Computed values

Calculations on a metal with a share of the trapped electrons at interstitial H (charge -1; with two electrons trapped on metals) in amorphous In-Ga-Zn-O (In:Ga:Zn = 2:1:1) with LAK on r2SCAN geometries (remark: such values missed their lab check, which had only other elements; a learned potential made the glass; most sites may ionize in a larger cell; some sites aren't minima in HSE06; most sites include a lasting rearrangement of the glass; most sites are probably less stable than at charge +1) yield a mean magnitude of the ¹¹⁵In quadrupolar coupling constant C_Q over 45 sites where that atom is In of 276 MHz, a lower end of the range of ¹¹⁵In C_Q magnitudes at 45 indium sites of 130 MHz, a ¹¹⁵In nuclear quadrupole coupling constant C_Q (absolute value, maximum over 45 indium sites) of 519 MHz, a ¹¹⁵In C_Q magnitude std. dev. (1σ, 45 In sites) of 90 MHz, an average absolute ¹¹⁵In quadrupole coupling constant C_Q for the 10 sites where In is bonded to 3 O of 337 MHz and an average absolute ¹¹⁵In quadrupole coupling constant C_Q for the 24 sites where In is bonded to 4 O of 263 MHz.
With LAK on r2SCAN geometries, we obtain for the nearest metal to an H on metal at an O vacancy holding two H (charge 0) in amorphous In-Ga-Zn-O (In:Ga:Zn = 2:1:3) (remark: such values missed their lab check, which had only other elements; a learned potential made the glass) a mean magnitude of the ¹¹⁵In quadrupolar coupling constant C_Q over 7 sites where that atom is In of 235 MHz, a lower end of the range of ¹¹⁵In C_Q magnitudes at 7 indium sites of 114 MHz, a ¹¹⁵In nuclear quadrupole coupling constant C_Q (absolute value, maximum over 7 indium sites) of 458 MHz, a ¹¹⁵In C_Q magnitude std. dev. (1σ, 7 In sites) of 113 MHz, a mean abs(C_Q) of ¹¹⁵In over 3 sites coordinated by 4 O and 1 H of 318 MHz and a mean abs(C_Q) of ¹¹⁵In over 4 sites coordinated by 5 O and 1 H of 172 MHz.
Calculations on a metal with a share of the trapped electrons at an O vacancy (charge 0) in amorphous In-Ga-Zn oxide (In:Ga:Zn = 4:2:3) with r2SCAN (remark: such values missed their lab check, which had only other elements; a learned potential made the glass; some sites may ionize in a larger cell; some sites include a lasting rearrangement of the glass) yield a mean magnitude of the ¹¹⁵In quadrupolar coupling constant C_Q over 24 sites where that atom is In of 230 MHz, a lower end of the range of ¹¹⁵In C_Q magnitudes at 24 indium sites of 85 MHz, a ¹¹⁵In nuclear quadrupole coupling constant C_Q (absolute value, maximum over 24 indium sites) of 453 MHz, a ¹¹⁵In C_Q magnitude std. dev. (1σ, 24 In sites) of 90 MHz, an average absolute ¹¹⁵In quadrupole coupling constant C_Q for the 4 sites where In is bonded to 3 O of 310 MHz and an average absolute ¹¹⁵In quadrupole coupling constant C_Q for the 13 sites where In is bonded to 4 O of 238 MHz.
Calculations on the metal atom (of those within 4 Å) whose 1s level changes most at interstitial H (charge +1) in amorphous InGaZnO4 with a low mass density of 5.24 g cm⁻³ with r2SCAN (remark: such values missed their lab check, which had only other elements; a learned potential made the glass; most sites include a lasting rearrangement of the glass) yield a mean magnitude of the ¹¹⁵In quadrupolar coupling constant C_Q over 7 sites where that atom is In of 246 MHz, a lower end of the range of ¹¹⁵In C_Q magnitudes at 7 indium sites of 147 MHz, a ¹¹⁵In nuclear quadrupole coupling constant C_Q (absolute value, maximum over 7 indium sites) of 358 MHz and a ¹¹⁵In C_Q magnitude std. dev. (1σ, 7 In sites) of 61 MHz.